compound & system & theory & Hirshfeld spin population on the N,N'-diisopropylacetamidinato ligand \\
\hline
gaseous SiCl3(iPr-amd)⁻ & doublet, anion of: trichloro(N,N'-diisopropylacetamidinato)silane & ωB97X-D3(BJ) & 0.91 \\